{"compound": "SrSiO3", "space_group": "P2_12_12_1", "system": "on the lattice of BaSiO3", "method": "PBEsol", "remark": "without LO-TO splitting", "top optical phonon [cm⁻¹]": 1015}
{"compound": "Na2BrI", "space_group": "R-3m", "method": "PBEsol", "remark": "without LO-TO splitting", "top optical phonon [cm⁻¹]": 183}
{"compound": "Nb2C", "space_group": "P-3m1", "system": "-2.4% uniaxial strain along [0001]", "method": "HSE06", "remark": "without LO-TO splitting", "top optical phonon [cm⁻¹]": 647}
{"compound": "CsClF6", "space_group": "R-3", "method": "PBE0-1/3", "remark": "without LO-TO splitting", "top optical phonon [cm⁻¹]": 602}
{"compound": "Hf6CNO", "space_group": "P312", "system": "-4.5% uniaxial strain along [1-100], other dimensions held", "method": "PET-OMAD-S (machine-learned potential)", "remark": "without LO-TO splitting", "top optical phonon [cm⁻¹]": 646}
{"compound": "Sn2ZrS2Se4", "space_group": "C2/m", "method": "rVV10", "remark": "without LO-TO splitting", "top optical phonon [cm⁻¹]": 280}
{"compound": "VSi2", "space_group": "P6_222", "system": "on the lattice of HfSi2", "method": "HSE06", "remark": "without LO-TO splitting", "top optical phonon [cm⁻¹]": 290}
{"compound": "SrBaSbI", "space_group": "R3m", "method": "HISS", "remark": "without LO-TO splitting", "top optical phonon [cm⁻¹]": 127}